Compound	Space group	Method	n∞	Clamped-ion dielectric permittivity ε(∞)	Index of refraction at 589 nm	Optical anisotropy Δn in the long-wavelength limit	Optical birefringence at 589 nm	Direct absorption onset at α = 1 μm⁻¹ [eV]
tetragonal Ca2BiF	P4/nmm, No. 129	r²SCAN shifted to the HSE06 gap+SOC	2.73	7.48	3.12	0.122	0.165	1.56